First-principles data

Task: estimate the r2SCAN+rVV10 result for La4AsPS2 (space group P2/m).
Answer: absorption of a small sphere in water (400 to 700 nm) 9.2 μm²/μm³ and absorption of a small sphere in water (700 to 1350 nm) 25 μm²/μm³

Task: estimate the r²SCAN result for orthorhombic ZnNb6Ta (space group Amm2).
Answer: absorption of a small sphere in water (400 to 700 nm) 13 μm²/μm³ and absorption of a small sphere in water (700 to 1350 nm) 3.3 μm²/μm³

Task: estimate the r²SCAN result for orthorhombic NbZrN2 (space group Pbcm).
Answer: absorption of a small sphere in water (400 to 700 nm) 12 μm²/μm³ and absorption of a small sphere in water (700 to 1350 nm) 10 μm²/μm³

Task: estimate the r²SCAN result for tetragonal AgPt3Y2Ge4 (space group P-4m2).
Answer: absorption of a small sphere in water (400 to 700 nm) 20 μm²/μm³ and absorption of a small sphere in water (700 to 1350 nm) 7.0 μm²/μm³

Q: What does r²SCAN give for tetragonal IrRuLaSi2 (space group I-4m2)?
A: The absorption of a small sphere in water (400 to 700 nm) is 15 μm²/μm³ and the absorption of a small sphere in water (700 to 1350 nm) is 7.9 μm²/μm³.

Q: What does r2SCAN+U give for cubic Pt2Mn2O7 (space group Fd-3m)?
A: The absorption of a small sphere in water (400 to 700 nm) is 6.9 μm²/μm³ and the absorption of a small sphere in water (700 to 1350 nm) is 12 μm²/μm³.

Q: What does r²SCAN give for Cu2GaSe3 (space group Imm2)?
A: The absorption of a small sphere in water (400 to 700 nm) is 6.0 μm²/μm³ and the absorption of a small sphere in water (700 to 1350 nm) is 22 μm²/μm³.

Task: estimate the r²SCAN result for cubic TaBaO3 (space group Pm-3m).
Answer: absorption of a small sphere in water (400 to 700 nm) 17 μm²/μm³ and absorption of a small sphere in water (700 to 1350 nm) 49 μm²/μm³

Task: estimate the r²SCAN result for tetragonal Ga4CuPd3Ba2 (space group P-4m2).
Answer: absorption of a small sphere in water (400 to 700 nm) 31 μm²/μm³ and absorption of a small sphere in water (700 to 1350 nm) 4.5 μm²/μm³

Task: estimate the r²SCAN result for orthorhombic PdRhTi4 (space group Cmmm).
Answer: absorption of a small sphere in water (400 to 700 nm) 14 μm²/μm³ and absorption of a small sphere in water (700 to 1350 nm) 4.1 μm²/μm³

Task: estimate the r²SCAN result for orthorhombic AlAuCa (space group Pnma).
Answer: absorption of a small sphere in water (400 to 700 nm) 19 μm²/μm³ and absorption of a small sphere in water (700 to 1350 nm) 5.2 μm²/μm³

Q: What does r²SCAN give for Sc6Sn2Sb (space group P-62m)?
A: The absorption of a small sphere in water (400 to 700 nm) is 16 μm²/μm³ and the absorption of a small sphere in water (700 to 1350 nm) is 5.5 μm²/μm³.

Q: What does r2SCAN+rVV10 give for orthorhombic Bi3In7 (space group Cmmm)?
A: The absorption of a small sphere in water (400 to 700 nm) is 7.9 μm²/μm³ and the absorption of a small sphere in water (700 to 1350 nm) is 1.4 μm²/μm³.

Task: estimate the r²SCAN result for monoclinic Zn4Pt2La3 (space group C2/m).
Answer: absorption of a small sphere in water (400 to 700 nm) 28 μm²/μm³ and absorption of a small sphere in water (700 to 1350 nm) 3.9 μm²/μm³

Task: estimate the r²SCAN result for tetragonal CuNiBaP2 (space group I-4m2).
Answer: absorption of a small sphere in water (400 to 700 nm) 22 μm²/μm³ and absorption of a small sphere in water (700 to 1350 nm) 15 μm²/μm³

Q: What does r²SCAN give for La2PdGa3Ge4 (space group P-4m2)?
A: The absorption of a small sphere in water (400 to 700 nm) is 13 μm²/μm³ and the absorption of a small sphere in water (700 to 1350 nm) is 4.1 μm²/μm³.

Q: What does r2SCAN+rVV10 give for rhombohedral ZrLaSb2 (space group R-3m)?
A: The absorption of a small sphere in water (400 to 700 nm) is 13 μm²/μm³ and the absorption of a small sphere in water (700 to 1350 nm) is 7.7 μm²/μm³.

Task: estimate the r²SCAN result for TiPt2Zn (space group Pmmn).
Answer: absorption of a small sphere in water (400 to 700 nm) 12 μm²/μm³ and absorption of a small sphere in water (700 to 1350 nm) 3.9 μm²/μm³

Task: estimate the r²SCAN result for tetragonal Ga2NiTi2 (space group P4/mbm).
Answer: absorption of a small sphere in water (400 to 700 nm) 13 μm²/μm³ and absorption of a small sphere in water (700 to 1350 nm) 4.2 μm²/μm³

Task: estimate the r²SCAN result for Ca4LaS5 (space group I4/mmm).
Answer: absorption of a small sphere in water (400 to 700 nm) 3.0 μm²/μm³ and absorption of a small sphere in water (700 to 1350 nm) 19 μm²/μm³

Q: What does r²SCAN give for rhombohedral ZnRu2Sc4 (space group R-3m)?
A: The absorption of a small sphere in water (400 to 700 nm) is 15 μm²/μm³ and the absorption of a small sphere in water (700 to 1350 nm) is 4.7 μm²/μm³.

Q: What does r2SCAN+rVV10 give for rhombohedral BiHgAs (space group R3m)?
A: The absorption of a small sphere in water (400 to 700 nm) is 8.2 μm²/μm³ and the absorption of a small sphere in water (700 to 1350 nm) is 2.3 μm²/μm³.

Task: estimate the r²SCAN result for trigonal TiSc3C2S2 (space group P3m1).
Answer: absorption of a small sphere in water (400 to 700 nm) 12 μm²/μm³ and absorption of a small sphere in water (700 to 1350 nm) 3.9 μm²/μm³

Q: What does r²SCAN give for tetragonal AlGa3Rh4Y2 (space group P-4m2)?
A: The absorption of a small sphere in water (400 to 700 nm) is 19 μm²/μm³ and the absorption of a small sphere in water (700 to 1350 nm) is 5.1 μm²/μm³.